Calculated properties

According to GGA-PBE, MgIn₂As₂ (R3̄m) has a formation energy per atom of -0.27 eV atom⁻¹.

At the GGA-PBEsol level, MnCuTe₂ (P3̄m1) (on the lattice of MnFeTe2) shows a density of states within about 0.2 eV of the Fermi energy of 0.785 states/eV per atom, an average vF of 3.644 10⁵ m/s, a spin polarisation of the electronic states near the Fermi level of -31.26 % and a largest single-site spin moment (m_max) of 2.784 μ_B.

At the HSE level, HfSiC₂ (Cm) shows a calculated electronic band gap of 1.45 eV.

At the GGA-PBEsol level, Pb2ZnS2Te (I4mm) (at 6 GPa) shows a density of states within about 0.2 eV of the Fermi energy of 0.220 states/eV per atom.

According to HSE, paraelectric caesium dihydrogen phosphate (-4.5% uniaxial strain along [001], other dimensions held) has a calculated minimum direct energy gap of 7.438 eV.

According to GLLB-SC, ordered In₀.₅Al₀.₅N (P3m1) (+2.25% uniaxial strain along [1-100], other dimensions held) has a conduction-band effective mass of 0.18 m₀.

At the WC level, rock-salt ScAs (Fm-3m) shows a density of states within about 0.2 eV of the Fermi energy of 0.137 states/eV per atom.

At the LAK level, HfNbO₄ (P4̄m2) shows a density of states within about 0.2 eV of the Fermi energy of 0.680 states/eV per atom.